DFT results

Compound; Symmetry; Case; Functional; Remark; Result; lab value
ScPdSn; P-62m, hexagonal; -; DFT (PBEsol); -; near-Fermi-level density of states (DOS, window half-width ≈ 0.2 eV) 0.349 states/eV per atom; -
ordered CdS0.2Te0.8; C2/m, monoclinic; -; PET-MAD-S 1.6 (machine-learned potential); -; enthalpy of formation -0.47 eV per atom; -
C6H18B3Cl6N3Ge3; R3c; on the lattice of C6H18B3Cl6N3Si3; DD-RSH-CAM; -; computed smallest direct gap 8.260 eV; -
orthorhombic antimony selenide; -; +3% shear strain between [001] and [010]; DD-RSH-CAM; -; computed band-gap energy 1.33 eV; unstrained Sb2Se3 (Pnma): band gap 1.2 eV (300 K)
TaW3S8; Imm2, orthorhombic; at 3 GPa; revTPSS; -; near-Fermi-level density of states (DOS, window half-width ≈ 0.4 eV) 0.240 states/eV per atom; -
Li2CaAg2Bi2; R-3m; -; PET-OMAD-S (machine-learned potential); -; "VRH shear modulus G 19.58 GPa; VRH Young's modulus 50.59 GPa; elastic stiffness coefficient c11 90.43 GPa; elastic stiffness coefficient c12 32.51 GPa; elastic stiffness coefficient c13 17.69 GPa; elastic stiffness coefficient c33 59.73 GPa"; -
ScBr2I; C2/m; +2.4% biaxial strain in the (001) plane; rev-vdW-DF2; -; cell volume per atom 34.1 Å3/atom; -
PuCo2; Fd-3m; -; MACE-MPA-0 (machine-learned potential); -; "polycrystalline longitudinal elastic wave velocity v_l 3.784 km s⁻¹; transverse acoustic velocity v_T in polycrystalline form 1.555 km s⁻¹; θ_D from elastic constants 212.8 K"; -
ZrNb3Se8; R-3m, rhombohedral; -2.4% biaxial strain in the (0001) plane; r2SCAN+rVV10; -; "near-Fermi-level density of states (DOS, window half-width ≈ 0.4 eV) 0.479 states/eV per atom; strain energy 13.93 meV atom⁻¹; mean in-plane stress σ_∥ (positive = tensile) -3.820 GPa"; -
V2RhNi; P4/mmm; -; DFT (PBEsol); without LO-TO splitting; highest-frequency Γ mode without LO–TO splitting 273 cm^-1; -
KSc2NbO6; R3; -; WC; -; cell volume per atom 12.7 Å3/atom; -
trirutile MgBi2O6; -; -; DFT (PBEsol); -; computed band-gap energy 0.00 eV; band gap 1.61 eV (trirutile)
VNbO4; P21/m; +2.25% shear strain between [001] and [100]; HSE06 hybrid DFT; -; largest atomic spin magnetic moment 1.724 μ_B; -
Ti2Fe2RhNiAl2; P-4m2, tetragonal; -; PET-OMat-S (machine-learned potential); -; cell volume per atom 12.9 Å3/atom; -
GaB3N2P2; -; sheet, +2% uniaxial strain in its plane, at right angles to a shortest lattice vector, other dimensions held; vdW-DF3-opt2; doubtful; ionization potential (IP) 5.37 eV; -
La2LuScO6; P-6m2, hexagonal; -; MS2; -; enthalpy of formation -3.37 eV per atom; -